Computed values

Q: What does DFT-r2SCAN give for a (101)-oriented In8Au surface (space group I4/mmm, tetragonal) (d_slab = 8.2 Å) (remark: doubtful: this method may have relaxed the cell to another structure than the given one)?
A: The electron work function is 3.9 eV.

Q: What does DFT (LDA) give for the (100) surface of Pd7CuP2 (space group I4/mmm) (7.8 Å film)?
A: The electron work function is 5.0 eV.

Q: What does DFT-r2SCAN give for a (100)-oriented AgPdCaSi2 surface (space group I-4m2, tetragonal) (d_slab = 6.3 Å)?
A: The electron work function is 4.1 eV.

Task: estimate the DFT-HSE06 result for a (100)-oriented PtBaSi3 surface (space group I4mm, tetragonal) (d_slab = 4.4 Å).
Answer: electron work function 3.4 eV

Q: What does DFT-HSE06 give for the (110) surface of Pd2AgSn (space group Fm-3m) (4.5 Å film)?
A: The electron work function is 4.5 eV.

Task: estimate the DFT-PBEsol result for a (001) film of ordered Ta0.8Nb0.2C (~9 Å thick, outermost Ta replaced by Ti).
Answer: electron work function 4.0 eV

Task: estimate the HISS result for a (100)-oriented In3Sc2 surface (space group P4/m, tetragonal) (d_slab = 17.7 Å).
Answer: electron work function 3.9 eV

Task: estimate the HISS result for a (110)-oriented CoIrSc2 surface (space group Fm-3m, cubic) (d_slab = 11.1 Å) (remark: doubtful).
Answer: electron work function 3.9 eV

Task: estimate the DFT (LDA) result for a (001) film of RhSb (about 10 Å thick, with Bi for the outermost Sb).
Answer: electron work function 4.5 eV

Task: estimate the DFT-PBEsol result for a (110)-oriented Pt3RhRu4 surface (space group P4mm, tetragonal) (d_slab = 9.5 Å).
Answer: electron work function 5.3 eV

Task: estimate the DFT-HSE06 result for a (11-20)-oriented CuNi5 surface (space group P-6m2, hexagonal) (d_slab = 6.1 Å) (remark: doubtful).
Answer: electron work function 4.2 eV

Q: What does DFT-r2SCAN give for a (100)-oriented NiCo3 surface (space group I4/mmm, tetragonal) (d_slab = 5.2 Å)?
A: The electron work function is 4.6 eV.

Task: estimate the DFT-r2SCAN result for a (10-11)-oriented Ni3Rh2 surface (space group R-3m, rhombohedral) (d_slab = 4.5 Å) (remark: doubtful).
Answer: electron work function 4.7 eV

Q: What does DFT (LDA) give for a (110) film of Pt3Ba2 (approximately 7 Å thick)?
A: The electron work function is 3.3 eV.

Task: estimate the AM05 result for the (010) surface of Au3GaSn (space group P21/m) (8.4 Å film).
Answer: electron work function 4.5 eV

Q: What does DFT-HSE06 give for a (100)-oriented AlAu8 surface (space group C2/m, monoclinic) (d_slab = 13.2 Å)?
A: The electron work function is 4.8 eV.